Formula & System & Method & Remark & Result \\
\hline
interstitially incorporated O2 molecule in amorphous indium-zinc oxide (In:Zn molar ratio of 1:5) & averaged over void-adjacent sites & r²SCAN & a learned potential made the glass; not checked against measurements, and a related check on crystals missed & (0/2-) CTL below the CBM 0.40 eV \\
rhombohedral FOY & Si_F & DD-RSH-CAM & a charge may not be stable; the carriers may be the host's own; the host's gap may be too wide & (3-/4-) CTL below the CBM 0.66 eV; (4-/5-) CTL below the CBM 0.47 eV \\
Cl-for-O substitution in amorphous Ga-Zn oxide with 5 Ga to every 1 Zn & O site, first coordination shell in the undefected structure: 3 Ga at 1.86, 1.86, 1.95 Å & r²SCAN & a learned potential made the glass; not checked against measurements; one site in one model; one of its charges may have a lower form; the ion has left its site, so it's more like an interstitial near a neutral vacancy; includes a lasting rearrangement of the glass & (1+/1-) CTL below the CBM -0.12 eV \\
ferroelectric LiNbO3 & B_Li & DD-RSH-CAM & a less sure level & (1+/0) CTL below the CBM 0.18 eV \\
O interstitial in low-density amorphous InGaZnO4 (5.53 g/cm³) & site average & HSE06 (relaxed in HSE06) & a learned potential made the glass; not checked against measurements, and a related check on crystals missed & (0/1-) CTL below the CBM 1.00 eV \\
interstitial O in amorphous In-Ga-Zn oxide (In:Ga:Zn = 2:1:2) & at a site where it rests at charge 0 as a peroxide ion, with O bonded to Zn at 1.95 Å, In at 2.14 Å, and O bonded to In at 2.17 Å, In at 2.34 Å & r²SCAN & a learned potential made the glass; not checked against measurements, and a related check on crystals missed; a single hole may be bound too weakly; one site in one model & (0/1-) CTL below the CBM 0.34 eV; (0/1-) CTL above the VBM 0.96 eV \\
Hf on B's site in free-standing monolayer h-BN & - & r2SCAN+rVV10 & depends on the cell's size; the electrons may not be bound; the conduction band edge is a weakly bound state; such values missed their lab check & (0/1-) CTL below the CBM 0.08 eV \\
nitrogen incorporated in place of oxygen in an amorphous oxide of In, Ga and Zn in the atomic ratio 4:1:1 & 3-site average, each replaced O having 3 In neighbours & HSE06 & a learned potential made the glass; not checked against measurements, and a related check on crystals missed; the RPA puts such levels lower in energy & (1+/1-) CTL below the CBM 0.37 eV \\
an O vacancy in amorphous Ga-Zn oxide (Ga:Zn = 1:1) & mean over sites & r²SCAN & a learned potential made the glass; not checked against measurements; the RPA puts such levels lower in energy & (2+/0) CTL below the CBM 0.09 eV; (+2/0) charge transition level below the conduction band minimum, after any downhill hop in each charge state -0.08 eV \\
H_i in a-In-Si-O (In:Si = 14:1) & mean over samples & DD-PBE0 & a learned potential made the glass; not checked against measurements & thermodynamic transition level (+1/-1) below E_C (most favorable site per charge state, only hydride configurations at q = -1) -1.03 eV \\
self-trapped holes (a peroxide at charge +2) in amorphous In-Ga-Zn oxide (In:Ga:Zn = 1:1:2) & on atoms within a few Å of an O site at the valence band maximum, originally bonded to Zn at 1.95 Å, Zn at 2.02 Å, In at 2.12 Å and In at 2.35 Å & r²SCAN & a learned potential made the glass; not checked against measurements, and a related check on crystals missed; one site in one model & (2+/0) CTL below the CBM 1.43 eV; (2+/0) CTL above the VBM 0.02 eV \\
interstitial oxygen in amorphous indium gallium zinc oxide (In:Ga:Zn = 2:1:3) & at a site where it rests at charge 0 as a peroxide ion, with O bonded to Zn at 2.01 Å, Ga at 2.13 Å, Zn at 2.39 Å, and O bonded to Zn at 1.98 Å, Zn at 2.09 Å, In at 2.50 Å & HISS & a learned potential made the glass; not checked against measurements, and a related check on crystals missed; a single hole may be bound too weakly; one site in one model & (0/1-) CTL below the CBM 0.49 eV; (0/1-) CTL above the VBM 2.51 eV \\
interstitial H in amorphous In-Sb oxide (In:Sb = 5:1) & mean over sites & r²SCAN & a learned potential made the glass; not checked against measurements; the RPA puts such levels lower in energy & position of the (+1/-1) defect level below the bottom of the conduction band (hydride centres only in the -1 state) -1.57 eV \\
N-for-O substitution in amorphous Ga-Zn oxide with 1 Ga to every 2 Zn & 4-fold O site, pre-defect distances 1.89/1.95 Å to Ga and 2.09/2.15 Å to Zn & HSE06 & a learned potential made the glass; not checked against measurements, and a related check on crystals missed; a single hole may be bound too weakly; one site in one model; may include the glass's own relaxation & (1+/0) CTL below the CBM 0.61 eV; (0/1-) CTL below the CBM 1.20 eV; (1+/0) CTL above the VBM 2.18 eV; (0/1-) CTL above the VBM 1.59 eV \\
vacant O site in amorphous In–Mg oxide (In:Mg = 5:1) & site-averaged, N = 3, O-site neighbors: 4 In & HSE06 & a learned potential made the glass; not checked against measurements; the RPA puts such levels lower in energy; leaves out sites that trap nothing; some of its traps are shallow in r2SCAN, and may ionise in a larger cell & E_CBM − E(+2/0) with both charge states at the same site -0.50 eV \\
an interstitial O2 molecule in amorphous In-Zn oxide (In:Zn = 1:2) & mean over sites beside voids & HSE06 & a learned potential made the glass; not checked against measurements, and a related check on crystals missed & (0/2-) CTL below the CBM 0.63 eV; (0/1-) CTL below the CBM 0.89 eV \\